Calculated properties

At the r²SCAN level, an O atom (bonded to 3 Zn; to 4 Zn without the defect; 2.96 Å from the defect) at interstitial H (charge -1; as H on metal; nearest metals Zn at 1.6 Å, Zn at 1.6 Å, Zn at 2.6 Å, Zn at 2.8 Å and Zn at 3.5 Å) in a-GaZnO (Ga:Zn = 1:2) (remark: such values missed their lab check; a learned potential made the glass; usually not the lowest form at this charge; includes a lasting rearrangement of the glass) shows a nuclear quadrupole coupling constant C_Q of ¹⁷O of 4.51 MHz and a quadrupole asymmetry parameter η of 0.19. At the RPBE//rev-vdW-DF2 level, Co(CO) adsorbed on Co/Si-terminated CoSi(100) (remark: the same calculation in rev-vdW-DF2 missed its lab check) shows a formation energy (reference phases: Co(s), CH₄(g), H₂O(g), H₂(g)) of 1.96 eV. At the transition-state theory on optB88-vdW//r2SCAN+rVV10 level, the reaction O-H* + Ru(acac)2(CO)2 → O-Ru(acac)(CO)2* + Hacac (Ru(acac)2(CO)2 = bis(acetylacetonato)dicarbonylruthenium) at a full inhibitor layer of bis(dimethylamino)dimethylsilane (bound by SiMe2(NMe2)2 + H* → SiC4H12N* + C2H7N; 2.1 per nm²), less one molecule per cell, on amorphous SiO2 with 4.1 OH per nm² (1.45 nm² cell, gas at 10 Pa) (remark: not checked against measurements; one patch of a glass that a learned potential made; the reference layer relaxed to a lower form; the slab has a lower form; with estimated vibrations) shows an activation energy of the reaction from the adsorbed state, from the local Arrhenius slope at 250 °C of 1.83 eV, a base-10 logarithm of the unimolecular rate constant from the adsorbed state in s⁻¹ at 250 °C of -6.0, a decadic logarithm of the reverse reaction rate constant, k in s⁻¹, at 250 °C of 7.2, an activation energy from the local Arrhenius slope for gaseous product desorption at 250 °C of 0.99 eV, a log10(k_des/s⁻¹) of the gaseous product at 250 °C of 9.4 and a log10 of the reaction probability per impingement at T = 250 °C of -11.0. According to ωB97M-V//r2SCAN+rVV10, the reaction Hf(CH3)2* + F* + CH4(g) → Hf(CH3)3* + HF(g) at a top Hf atom (originally bonded to 6 F) on HfF₄ (amorphous) (periodic surface cell, 1.39 nm² in area) (remark: not checked against measurements; one site of one small amorphous model) has a ΔE of ligand uptake of 2.83 eV. According to r2SCAN+rVV10, a shorted HfO₂-based FeCAP (Pca21 phase, (111) orientation) with NiSi₂(111) electrodes terminated by silicon (6 cation planes thick, fluorite-type NiSi2 strained to fit the film, abrupt single-domain model, polarization counted from cubic fluorite, at the interface that the polarization points away from) (remark: not checked against measurements; the electrode is strained by up to 6.5%; the film reconstructed here) has a 2D density of Hf(film)···Ni(electrode) close contacts of 4.5 per nm², a shortest distance from a film hafnium atom to an electrode nickel atom of 3.14 Å and an average contact length d_avg from hafnium in the film to nickel in the electrode of 3.14 Å. According to PBEsol ΔSCF on r2SCAN+rVV10 geometries, a C atom (in C8H21N2Si; bonded to 3 H and C; one of 6 alike) of reacted SiH2(NHtBu)2 (split into C8H21N2Si (on Si and Ti) and H (on Si)) on clean (001) face of TiSi₂ in the C54 structure (adsorbed at a surface density of 0.64 × 10¹⁴ per cm²) (remark: its lab check passed, but had no case like this; the thin slab distorts; the surface is metastable, as it has a lower form; other products may be lower; the hole is probably overscreened in this small cell) has a C 1s core-level binding energy (CLBE, Fermi-level reference, aligned to one measured peak) of 285.22 eV. According to HISS + transition-state theory with a kT/h prefactor, a Ge dangling bond backed by two Si and one Ge near the interface of SiO₂ on relaxed Si₀.₂₅Ge₀.₇₅(001) (1.4 Å into the Si0.25Ge0.75 from interface 1, total charge +1, reaction: Ge-H + H in a bond of the channel → bare Ge + H2) (remark: one path at one site in one model; the reactants have a lower arrangement; the same calculation in HSE06 missed its lab check) has a log10 of the forward rate constant (s⁻¹) from the ZPE-corrected barrier at 125 °C of 2.1 and a log10 of the forward rate constant (s⁻¹) from the ZPE-corrected barrier at 400 °C of 6.7. At the ωB97M-V//ωB97X-D3(BJ) level, the gas-phase dissociative electron attachment e⁻ + Co(CO)2(NO)(CNMe) → Co(CO)2(NO)⁻ + CNMe (CNMe: methyl isocyanide) (remark: not checked against measurements; spin-contaminated) shows a minimum energy thermochemically required for the reaction at 0 K of -0.16 eV. At the rev-vdW-DF2 level, one Zn atom filling a monovacancy 2.2 Å beneath the Nb(110) surface shows a height of Zn relative to the top atomic plane of the clean surface of -2.30 Å, a displacement Δr of Zn from its nominal lattice site of 0.06 Å, a Zn–Nb nearest-neighbour distance of 2.82 Å, a net charge on zinc (Bader partitioning) of -0.51 e and a max. host atom displacement of 0.09 Å. According to HSE, vacancy-assisted diffusion of substitutional magnesium on zinc sites in zinc oxide (ZnO) (path: the lowest for long-range travel within one plane, charge -2) (remark: not checked against measurements) has a migration barrier of 1.07 eV. At the HSE06 (partly with r2SCAN force constants) + T-matrix and Boltzmann transport level, tin at the aluminum position in aluminum nitride (AlN) (defects of charge +1 at 1×10²⁰ cm⁻³, no scattering by free electrons or holes, mean over crystal directions) (remark: the same calculation in r2SCAN missed its lab check on dopants that give free carriers; the defect's scattering is probably a little low) shows a lattice thermal conductivity at 300 K with a boundary scattering length of 20 nm of 29.4 W/(m K), a lattice thermal conductivity at 300 K with a boundary scattering length of 100 nm of 60.1 W/(m K) and a lattice thermal conductivity at 300 K with a boundary scattering length of 1000 nm of 91.7 W/(m K). At the r²SCAN level, an O atom (bonded to 1 In, 1 Ga and 2 Zn; 2.74 Å from the defect) at interstitial H (charge -1; as H on metal; nearest metals Zn at 1.6 Å, Zn at 1.8 Å, In at 2.7 Å, In at 2.7 Å and Zn at 3.2 Å) in InGaZnO₄ in the amorphous state (remark: such values missed their lab check; a learned potential made the glass; usually not the lowest form at this charge; includes a lasting rearrangement of the glass) shows a nuclear quadrupole coupling constant C_Q of ¹⁷O of 3.01 MHz and a quadrupole asymmetry parameter η of 0.53. At the HSE06 on r2SCAN geometries level, the four-layer cubic inclusion on (0001) in gallium nitride (GaN) (P6₃mc) (upper and lower faces combined) shows a potential energy offset for electrons across the fault, cation-face side minus anion-face side of -0.409 eV. According to r2SCAN ΔSCF on r2SCAN+rVV10 geometries, a Hf atom (in C10H9ClHf; bonded to 10 C and Cl, and to 3 Mo of the surface) of reacted HfCp2Cl2 (split into C10H9ClHf (on Mo), H (on Mo) and Cl (on Mo)) on pristine Mo(110) (adsorbed at a surface density of 0.89 × 10¹⁴ per cm²) (remark: not checked against measurements; other products may be lower; less sure for a transition metal in a compound) has a core-level Hf 4f7/2 binding-energy shift (relative to Hf bonded to 2 Cl and 10 C in gaseous HfCp2Cl2, after adding the adsorbate-free surface's work function) of -2.08 eV, an initial-state part of the Hf 4f7/2 shift (relative to Hf bonded to 2 Cl and 10 C in gaseous HfCp2Cl2, after adding the adsorbate-free surface's work function) of 0.52 eV and a final-state (screening) part of the Hf 4f7/2 shift (relative to Hf bonded to 2 Cl and 10 C in gaseous HfCp2Cl2, after adding the adsorbate-free surface's work function) of -2.60 eV. At the r2SCAN+rVV10 level, Dy-substituted polar orthorhombic Hf₀.₅Zr₀.₅O₂ with Dy on 18.8% of cation sites and 4.69% of the O sites vacant to compensate it (cell and ions relaxed to zero stress, single Hf₁₃Zr₁₃Dy₆O₆₁ SQS cell) (remark: the polar phase is strongly distorted; a more distorted form of the stress-free polar phase is lower) shows an average QTAIM atomic charge of Dy of 2.20 e, an average QTAIM atomic charge of Hf of 2.72 e, an average QTAIM atomic charge of Zr of 2.68 e and an average QTAIM atomic charge of O of -1.37 e. According to r2SCAN+rVV10//rev-vdW-DF2, the AlH(CH₃)₂ + TiBr₄ → AlH(CH₃)₂Br + TiBr₃ reaction with all species adsorbed on Al-terminated Al₃Ti(110) (remark: this method puts whole depositions too far uphill; may include the slab's own magnetism; the program warned about an electronic state) has a ΔE of reaction with adsorbates at infinite separation of 0.08 eV. At the r2SCAN-D4//PBE0-D3(BJ) level, the gas-phase reaction Ag(hfac)(NH3) → Ag(hfac) + NH3 (hfac: hexafluoroacetylacetonato) (remark: not checked against measurements) shows a BDE at 298 K of 115.3 kJ/mol. According to r²SCAN, substitutional F at the O site in a-InGaZnO with In:Ga:Zn = 2:1:1 (4-fold O site, pre-defect distances 1.99/2.02 Å to Zn and 2.15/2.17 Å to In) (remark: a learned potential made the glass; not checked against measurements; one site in one model) has an O-vacancy filling reaction energy vs. ½F₂ (q_empty = 0, q_filled = +1, E_F at CBM, favorable below zero) of -5.14 eV and an O-vacancy filling reaction energy vs. ½F₂ (q_empty = +2, q_filled = +1, E_F at CBM, favorable below zero) of -5.24 eV. According to r2SCAN+rVV10, tricarbonyl(trimethylenemethane)ruthenium adsorbed on a full inhibitor layer of butanoic acid (bound by nPrCOOH + NH2* → C4H7O2* + NH3; 4.3 per nm²), less one molecule per cell, on amorphous Si₃N₄ with surface densities of 4.3 NH₂ and 4.3 NH per nm² (1.16 nm² of surface per supercell) (remark: not checked against measurements; one patch of a glass that a learned potential made; the slab has a lower form) has a molecular E_ads, negative for exothermic adsorption of -0.60 eV. According to r2SCAN+rVV10, anatase TiO₂:Sc,Mo (2 Sc and 1 Mo at Ti sites, 8-formula-unit cell) (space group Cm, lowest-energy configuration sampled, fully relaxed at zero pressure) (remark: not checked against measurements) has a shortest unit-cell edge of 3.814 Å, an intermediate lattice parameter of 3.821 Å, a longest unit-cell edge of 9.813 Å, a V per formula unit of 35.75 Å3 and a maximum deviation of the atoms from their ideal crystallographic positions of 0.16 Å. At the B2GP-PLYP-D3(BJ)//ωB97X-D3(BJ) level, the gas-phase ion-pair process e⁻ + Co(CO)(NO)(N₂) → Co(CO)(N₂)⁺ + NO⁻ + e⁻ (remark: not checked against measurements) shows a minimum energy thermochemically required for the reaction at 0 K of 7.96 eV. According to r²SCAN, slip along [101̄] on the (101) plane of germania (GeO₂) (P4₂/mnm) (d = 0.74 Å between the atomic planes on either side of the cut) (remark: not checked against measurements) has an unstable stacking fault energy γ_usf with in-plane relaxation also allowed of 3016 mJ/m² and a u_max/u_slip on the γ-line, relaxed both normal to the plane and sideways of 0.34. According to RPBE//rev-vdW-DF2, Ni(acac)2 adsorbed on Ni/Si-terminated NiSi(111) (acac: acetylacetonate) (remark: the same calculation in rev-vdW-DF2 missed its lab check; an adsorbed state has a lower form, perhaps behind a barrier) has an adsorption energy E_ads (negative = bound) of -0.01 eV and a formation energy (reference phases: Ni(s), CH₄(g), H₂O(g), H₂(g)) of 12.85 eV. At the RPBE//rev-vdW-DF2 level, the reaction CH3CH(C)NCHCNCCH2* → CH3CH(C)NCHCNCCH* + H* on Ni(111) (remark: close to its periodic image, so may depend on the cell's size) shows a transition-state energy relative to the adsorbed reactant of 0.57 eV. At the r2SCAN+rVV10 level, diethylzinc adsorbed on a-Al₂O₃ (7.2 OH/nm²) (1.11 nm² of surface per supercell) (remark: one patch of a glass that a learned potential made; the slab has a lower form) shows a closest Zn···O contact, Zn of the molecule to O of the surface of 2.32 Å and an adsorbate net charge from Bader analysis of -0.03 e. According to harmonic transition-state theory on RPBE//rev-vdW-DF2, the surface reaction cyclo[CH₂CH₂CH₂CH₂CH₂CH](ads) → cyclo[CH₂CH₂CH₂CH₂CHCH](ads) + H(ads) on W(110) has a log₁₀ of the forward rate constant k_f (s⁻¹) at 200 °C of 9.4, a log₁₀ of the forward rate constant k_f (s⁻¹) at 300 °C of 10.0, a log₁₀ of the forward rate constant k_f (s⁻¹) at 400 °C of 10.4 and a common logarithm of the rate constant of the back reaction in s⁻¹ per site, at 300 °C and unit coverages of 4.0. At the r2SCAN (VASP) level, Ge on Si's site at the single Shockley stacking fault (3,1) on (0001) in SiC (P63mc) (4H polytype, Zhdanov numbers counted towards the Si face, charge 0) shows a Bader charge of Ge at the site nearest the fault plane of 1.5 e, a d_min(Ge–C) at the site closest to the fault plane of 1.953 Å, a Ge off-site displacement (site nearest the fault plane) of 0.00 Å, a Q_Bader(Ge), far from the fault of 1.5 e, a shortest Ge–C bond length far from the fault of 1.955 Å and an off-site shift Δr(Ge) at a site remote from the fault of 0.00 Å. At the rev-vdW-DF2//r2SCAN+rVV10 level, the reaction ScI3* → Sc vacancy + ScI3(g) at a top Sc atom (originally bonded to 5 F) on ScF₃(100) at its fivefold site (periodic surface cell, 1.62 nm² in area) (remark: not checked against measurements; a state may be metastable; the vacancy's form may be peculiar to r2SCAN+rVV10) shows an energy to desorb the etch product of 4.12 eV. At the HSE06 (partly with r2SCAN force constants) + T-matrix and Boltzmann transport level, an oxygen interstitial in zinc blende aluminum phosphide (defects of charge -2 at 1 × 10²⁰ cm⁻³, no scattering by free electrons or holes) (remark: the same calculation in r2SCAN missed its lab check on dopants that give free carriers; the defect's scattering is probably a little low) shows a mean defect scattering rate of 1 THz phonons of 0.21 ns⁻¹, a mean defect scattering rate of 1.5 THz phonons of 1.2 ns⁻¹, a mean defect scattering rate of 2 THz phonons of 4.4 ns⁻¹, a mean defect scattering rate of 3 THz phonons of 39 ns⁻¹, a mean defect scattering rate of 4 THz phonons of 130 ns⁻¹ and a mean defect scattering rate of 6 THz phonons of 100 ns⁻¹. At the r2SCAN-D4//PBE0-D3(BJ) level, the gas-phase reaction WO2Br → WOBr + O (remark: not checked against measurements) shows a Δ_rH(298 K) of 700.9 kJ/mol. At the rev-vdW-DF2 level, CH₂NH(ads) → CH₂(ads) + NH(ads) on ScSi(010) (Sc/Si termination, cell axes c < a < b) (remark: the program warned about an electronic state) shows a stretched C-N bond length in the TS geometry (bond breaking) of 2.09 Å, a transition-state imaginary-mode wavenumber with immobile slab atoms, sign dropped of 643 cm-1, a net atomic Bader charges summed over the adsorbate in the transition state of -1.85 e and a ΔE_ZPE‡ for the forward reaction of -0.09 eV. At the scalar-relativistic PBE0 level, an isolated C⁰–Ar⁰ atom pair (most stable electronic state found, E = 0 for the dissociated atoms) (remark: not checked against measurements) shows an interaction energy at a separation of 0.8 Å of 74.05 eV, an interaction energy at a separation of 0.9 Å of 44.04 eV, an interaction energy at a separation of 1 Å of 26.27 eV, an interaction energy at a separation of 1.1 Å of 15.84 eV, an interaction energy at a separation of 1.2 Å of 9.709 eV and an interaction energy at a separation of 1.3 Å of 6.076 eV.